When the B_C defect (site 2 of 3) in monoclinic Zr₇C₃N₄ [Cm] (1 in 9) is calculated with r²SCAN, the substitution energy E_sub is 1.13 eV.
When the Cd_Sb defect in tetragonal TiPd₅Sb [P4/mmm] (1 in 4) is calculated with PET-OMAD-S (machine-learned potential), the substitution energy E_sub is 0.71 eV.
We ran PET-OMat-S (machine-learned potential) on the I_S defect (site 2 of 3) in monoclinic gallium(III) sulfide (1 in 18) and found that its substitution energy E_sub is 0.71 eV.
We ran r2SCAN+rVV10 on the Zn_Ga defect in monoclinic CrGaF₄ [C2/c] (1 in 6) (remark: doubtful: it includes the strain energy of another functional's geometry) and found that its substitution energy E_sub is 0.87 eV.